* Ag2ScY (Fm-3m, No. 225): r2SCAN meta-GGA D_calc 6.615 g/cc, average nearest-neighbor distance 3.055 angstrom, a 7.054 angstrom, Ag-site bond length averaged over the 8 nearest neighbours 3.055 angstrom
* Co4P4SeS3 (R3, No. 146): r2SCAN meta-GGA D_calc 5.479 g/cc, average nearest-neighbor distance 2.199 angstrom, a 7.724 angstrom, lattice parameter c 9.412 angstrom, average bond length from Se to its 4 closest atoms 2.311 angstrom, average bond length from S to its 4 closest atoms 2.260 angstrom
* WTaN2 (Cmc21, No. 36): DFT (PBEsol) D_calc 15.73 g/cc, average nearest-neighbor distance 2.190 angstrom, a 5.727 angstrom, b lattice parameter 5.781 angstrom, lattice parameter c 5.009 angstrom, W-site bond length averaged over the 6 nearest neighbours 2.201 angstrom
* KLiSTe4 (I-4, No. 82): r2SCAN meta-GGA D_calc 3.802 g/cc, average nearest-neighbor distance 2.685 angstrom, a 8.167 angstrom, lattice parameter c 7.707 angstrom, avg. 1NN shell distance (Te site) 2.532 angstrom